Relaxed structures from a DFT study of C on N's site next to C on N's site in AlN (P63mc)

They can include metastable forms, forms that only their symmetry keeps from distorting, and reference structures, such as a clean host or a free molecule. Many lattices were held, and may come from another functional. Learned potentials proposed many of the starting structures, and made any amorphous part.

A supercell with the defect (80 Al, 2 C and 78 N atoms, charge +1, net moment 1 μB), relaxed in HSE06:
160
Lattice="-12.4285 0 0 6.2142 -5.3817 9.9579 -1.5536 13.4542 0" pbc="T T T"
Al -6.167 1.803 0.001
Al -12.243 1.9 0.03
Al -7.738 4.49 0.006
Al -1.547 4.527 0.042
Al -9.301 7.186 0
Al -7.761 9.875 0.012
Al -12.393 12.545 0.041
Al -9.222 1.812 0.066
Al -10.81 4.547 0.058
N -1.542 -0.858 1.827
N -3.059 1.789 1.829
N -10.868 -0.903 1.925
N -7.758 -0.888 1.898
N -4.646 -0.889 1.881
N -6.178 1.792 1.901
N 0.045 1.815 1.917
N -10.837 4.495 1.94
N -7.742 4.483 1.904
N -4.645 4.483 1.893
N -1.556 4.498 1.928
N -9.316 7.167 1.908
N -6.202 7.177 1.894
N -3.113 7.187 1.898
N -0.009 7.174 1.889
N -10.89 9.869 1.904
N -4.66 9.885 1.887
N -1.574 9.881 1.881
N -9.27 1.809 1.952
N -7.777 9.866 1.96
Al -10.841 0.904 2.494
Al -7.73 0.901 2.512
Al -4.62 0.902 2.473
Al -1.514 0.916 2.472
Al -9.292 3.599 2.52
Al -6.192 3.585 2.492
Al -3.095 3.582 2.481
Al 0.014 3.607 2.492
Al -10.89 6.28 2.482
Al -7.747 6.271 2.477
Al -4.653 6.274 2.491
Al -1.566 6.288 2.497
Al -9.363 8.949 2.451
Al -6.186 8.959 2.458
Al -3.117 8.977 2.485
Al -0.034 8.968 2.457
Al -10.867 11.672 2.483
Al -7.757 11.697 2.459
Al -4.644 11.681 2.468
Al -1.56 11.673 2.473
N -0.06 8.957 4.347
N -9.322 -1.778 4.375
N -6.221 -1.801 4.392
N -3.115 -1.797 4.38
N -0.02 -1.79 4.375
N -7.749 0.884 4.408
N -4.648 0.88 4.384
N -1.553 0.892 4.374
N 1.56 0.901 4.393
N -9.315 3.589 4.412
N -6.206 3.576 4.392
N -3.114 3.57 4.383
N -0.012 3.583 4.391
N -7.755 6.265 4.372
N -4.674 6.275 4.395
N -1.581 6.276 4.394
N 1.51 6.258 4.365
N -9.385 8.937 4.405
N -6.234 8.962 4.391
N -3.149 8.97 4.389
Al -7.812 9.844 4.641
Al -9.344 7.086 4.9
Al 1.455 9.89 4.896
Al -7.772 -0.901 5.001
Al -4.661 -0.907 4.999
Al -1.565 -0.895 4.981
Al 1.538 -0.889 4.966
Al -9.312 1.788 4.98
Al -6.198 1.785 4.986
Al -3.102 1.784 4.983
Al 0 1.791 4.973
Al -7.756 4.47 4.983
Al -4.659 4.476 4.981
Al -1.565 4.477 4.974
Al 1.539 4.465 4.973
Al -6.221 7.167 4.996
Al -3.125 7.176 4.985
Al -0.03 7.169 4.961
Al -4.686 9.872 5
Al -1.596 9.87 4.963
N 2.944 -3.573 6.767
N -9.385 7.031 6.771
N -3.182 -3.598 6.904
N -0.064 -3.584 6.862
N -7.762 -0.919 6.895
N -4.7 -0.94 6.905
N -1.579 -0.907 6.882
N 1.54 -0.899 6.866
N -6.21 1.781 6.887
N -3.113 1.78 6.884
N -0.012 1.779 6.878
N 3.109 1.782 6.877
N 1.528 4.442 6.874
N -7.763 4.474 6.878
N -4.662 4.479 6.884
N -1.567 4.476 6.88
N -6.228 7.187 6.894
N -3.126 7.176 6.889
N -0.026 7.167 6.867
Al 2.818 8.804 7.117
Al 3.093 -1.802 7.442
Al 1.504 6.218 7.441
Al -7.78 6.273 7.445
Al -0.086 8.963 7.442
Al -3.126 -1.804 7.499
Al -0.013 -1.793 7.46
Al -7.772 0.893 7.473
Al -4.663 0.884 7.48
Al -1.559 0.886 7.472
Al 1.551 0.893 7.46
Al -6.214 3.579 7.47
Al -3.113 3.579 7.475
Al -0.021 3.567 7.469
Al 3.103 3.577 7.454
Al -4.67 6.269 7.477
Al -1.575 6.267 7.468
Al -3.145 8.97 7.477
Al -6.246 -1.763 7.643
Al -6.21 8.925 7.643
C -6.542 -3.777 7.766
C 4.964 -4.309 8.97
N 1.603 -4.471 9.338
N 3.131 -1.761 9.341
N -7.731 6.285 9.342
N 1.582 6.305 9.339
N -1.498 -4.477 9.373
N -3.081 -1.785 9.396
N 0.021 -1.791 9.362
N -4.635 0.929 9.377
N -1.541 0.901 9.374
N 1.56 0.905 9.361
N 4.658 0.918 9.369
N -6.211 3.593 9.37
N -3.094 3.597 9.386
N 0.001 3.6 9.381
N 3.106 3.6 9.355
N -4.64 6.272 9.377
N -1.535 6.282 9.378
N -4.507 -4.503 9.511
N -6.158 -1.655 9.509
Al 3.163 -3.543 9.874
Al 1.566 -0.886 9.949
Al 1.566 4.502 9.943
Al 4.659 4.489 9.94
Al 0.025 7.191 9.937
Al 3.165 7.197 9.871
Al -6.211 1.798 9.951
Al 0.013 1.798 9.95
Al 3.106 1.809 9.952
Al -4.659 4.484 9.954
Al -3.092 7.185 9.954
